Simulation summary

With DFT-PBEsol, we obtain for Li substituting for Nb (Li_{Nb}) in A15 Nb3Te (4.17% Li doping) a density of states within about 0.4 eV of the Fermi energy of 0.553 states/eV per atom.